DFT results

4H-SiC (P63mc), interstitial C, 4H polytype, charge +2, Cs symmetry / HSE06 at r2SCAN's lattice / d(C–C) at the defect 1.259 Å
clean (0001) surface of ruthenium, C atom (in C6H5S; bonded to 2 C and S, and to Ru of the surface) of reacted PhSH (split into C6H5S (on Ru) and H (on Ru)), 0.99 nm⁻² coverage / r2SCAN+rVV10 (remark: other products may be lower) / C-C bond distance 1.44 Å / C-S bond distance 1.82 Å / adsorbate–substrate bond distance d(C–Ru) 2.10 Å / height z (z = 0 at the top heavy atom of the adsorbate-free surface) 2.0 Å